formula & system & method & shortest S_ads–Ge_surf bond distance [angstrom] & shortest C_ads–Ge_surf bond distance [angstrom] & maximum adsorption-induced S–C bond length change [angstrom] & maximum adsorption-induced C–O bond length change [angstrom] \\
\hline
COS adsorbed on the clean, buckled-dimer Ge(100)-p(2×2) surface & adsorbed without dissociation, 0.78/nm² & r²SCAN+rVV10 & 2.29 & 2.05 & 0.269 & 0.030 \\